First-principles data

At the r2SCAN meta-GGA level, tetragonal EuIr₄In₂Ge₄ in I4̄2m (at 600 K) shows a cutoff frequency for 50% of the phonon heat transport of 42 1/cm and a cutoff frequency for 90% of the phonon heat transport of 96 1/cm.

At the r2SCAN meta-GGA level, monoclinic YNbO₄ in P2/c shows a maximum phonon frequency of 848 1/cm, an ω_LO,max at Γ of 842 1/cm, a mean vibrational frequency of 370 1/cm, a θ_D (from mean phonon frequency) of 710 K, a largest gap in the phonon spectrum of 0 1/cm and a zero-point energy of 68.8 meV/atom.